With r²SCAN, we obtain for CuAu2Zn [P4mm] an electronic DOS in a window of about ±0.2 eV centered on the Fermi energy of 0.255 states/eV per atom, an average Fermi velocity of 11.94 10⁵ m/s, a Drude plasma energy ħω_p averaged over directions of 8.134 eV, an ab-plane unscreened plasma frequency of 8.255 eV, a c-axis Drude plasma frequency of 7.886 eV and a ρ$_{0λ}$ averaged over transport directions of 9.074 10⁻¹⁶ Ω m².
With PET-OMat-S (machine-learned potential), we obtain for Sc$_7$InN$_8$ [Cmmm, orthorhombic] a heat of formation of -1.68 eV atom⁻¹.
With rVV10, we obtain for TiNbSe$_4$ [P$\bar{3}$m1, trigonal] (remark: without LO-TO splitting) a highest phonon wavenumber at q = 0 (without LO–TO splitting) of 296 cm-1.
With HSE06, we obtain for Ni2CuSi [I4/mmm] an electronic DOS in a window of about ±0.2 eV centered on the Fermi energy of 0.373 states/eV per atom and an average Fermi velocity of 7.083 10⁵ m/s.